Computed values

formula; symmetry; system; functional; remark; result
Ni2 Si6 Ti1; P-3m1, No. 164; -; MACE-MPA-0 (machine-learned potential); -; incompressibility 132 GPa
La1 Sb1 Zn1; P6_3/mmc, No. 194; -; PET-MAD-S 1.6 (machine-learned potential); doubtful: it relaxed to a cell whose proportions differ from the given one's by over 8%; "arithmetic mean of the Voigt and Reuss shear moduli 26.68 GPa; VRH-averaged elastic modulus E 68.74 GPa; single-crystal elastic constant C11 89.14 GPa; single-crystal elastic constant C12 46.71 GPa; single-crystal elastic constant C13 38.79 GPa; single-crystal elastic constant C33 67.39 GPa"
Ca1 In1 Sn1; P6_3/mmc, No. 194; -; PBEsol; doubtful; near-Fermi-level density of states (DOS, window half-width ≈ 0.2 eV) 0.345 states/eV per atom
Ni3 Pd1; I4/mmm, No. 139; ferromagnetically ordered; r2SCAN; doubtful: it includes the strain energy of another functional's geometry; formation energy 0.03 eV atom⁻¹